First-principles data

CuAlSnSe4 (I-4, No. 82) by r2SCAN+rVV10 → net magnetic moment μ 0.00 μB per atom
RbTlGeS3 (C2/m, No. 12) by r2SCAN+rVV10 → net magnetic moment μ 0.00 μB per atom
ilmenite-type lithium metaarsenate (R-3, No. 148) by r2SCAN+rVV10 → net magnetic moment μ 0.00 μB per atom
K2HfO3 (P6_3/mcm, No. 193) by r²SCAN → net magnetic moment μ 0.00 μB per atom
ScV2O6 (Pnc2, No. 30) by r2SCAN+U (remark: the magnetic order is undecided) → net magnetic moment μ 0.11 μB per atom
Cu13Ga2 (C2/m, No. 12) by r²SCAN → net magnetic moment μ 0.00 μB per atom
Fe5Ni2 (R-3m, No. 166) by r²SCAN → net magnetic moment μ 2.28 μB per atom
Fe2TiSi (Fm-3m) by r²SCAN → net magnetic moment μ 0.00 μB per atom
Ca2ZnN (Cmcm) by r²SCAN → net magnetic moment μ 0.00 μB per atom
BaBe2(PO4)2 (P-3m1, No. 164) by r²SCAN → net magnetic moment μ 0.00 μB per atom
NaNi3O5 (Pnma, No. 62) by r²SCAN → net magnetic moment μ 0.00 μB per atom
ZrTaSe4 (P2/m, No. 10) by r2SCAN+rVV10 → net magnetic moment μ 0.00 μB per atom
Fe3Sn7 (Im-3m, No. 229) by r²SCAN → net magnetic moment μ 0.00 μB per atom
LiVP2Se6 (C2, No. 5) by r2SCAN+rVV10 (remark: the magnetic order is undecided) → net magnetic moment μ 0.20 μB per atom
YCo2Zn10 (Fmmm, No. 69) by r²SCAN → net magnetic moment μ 0.23 μB per atom
Ca3Mg2Ni13 (R-3m, No. 166) by r²SCAN → net magnetic moment μ 0.26 μB per atom
ScNbN2 (R-3m, No. 166) by r²SCAN → net magnetic moment μ 0.00 μB per atom
KNaSe3 (Cmc21) by r²SCAN → net magnetic moment μ 0.00 μB per atom
Lu6WO12 (R-3, No. 148) by r²SCAN → net magnetic moment μ 0.00 μB per atom
GeV4Te4S4 (F-43m) by r²SCAN → net magnetic moment μ 0.00 μB per atom
Mg3Ni3MnO8 (R-3m, No. 166) by r2SCAN+U → net magnetic moment μ 0.00 μB per atom
Th2PbC2 (C2/c, No. 15) by r²SCAN → net magnetic moment μ 0.00 μB per atom
silver(II) hexafluoroantimonate (AgSb2F12) (P-1, No. 2) by r2SCAN+rVV10 (remark: the magnetic order is undecided) → net magnetic moment μ 0.07 μB per atom
trirutile Ta2VO6 by r²SCAN → net magnetic moment μ 0.00 μB per atom
Sc2TiN3 (P-3m1, No. 164) by r²SCAN → net magnetic moment μ 0.00 μB per atom
Sr3CoNbO7 (Aea2, No. 41) by r²SCAN → net magnetic moment μ 0.00 μB per atom
SrCaAl2Si2N6 (P1, No. 1) by r²SCAN → net magnetic moment μ 0.00 μB per atom
NdMg2FeO6 (Pc, No. 7) by r2SCAN+U (remark: 4f moments left out) → net magnetic moment μ 0.00 μB per atom
Sr2CuZn3 (Imm2, No. 44) by r²SCAN → net magnetic moment μ 0.00 μB per atom
RbErS2 (R-3m, No. 166) by r2SCAN+rVV10 (remark: 4f moments left out) → net magnetic moment μ 0.00 μB per atom
TiTa2C3 (Immm, No. 71) by r²SCAN → net magnetic moment μ 0.00 μB per atom
Ho(TeO3)Cl (Pnma, No. 62) by r2SCAN+rVV10 (remark: 4f moments left out) → net magnetic moment μ 0.00 μB per atom